Formula  System  Method  Remark  Barrier height from the separately adsorbed reactants [eV]
reaction Ru(C2H5)Cp(CO)2* + H* → RuCp(CO)2* + C2H6* on Ru(0001) precovered with 10.1 H per nm²  supercell area of 1.59 nm²  RPBE//rev-vdW-DF2  the barrier may be too high, as the path starts above the reactants' lowest state; the search may have missed a lower arrangement of the layer  1.12
the reaction CHC(O)CC(C)O* + O* → CC(O)CC(C)O* + OH* on Mo(321)  -  optB88-vdW//rev-vdW-DF2  the same calculation in rev-vdW-DF2 missed its lab check  1.70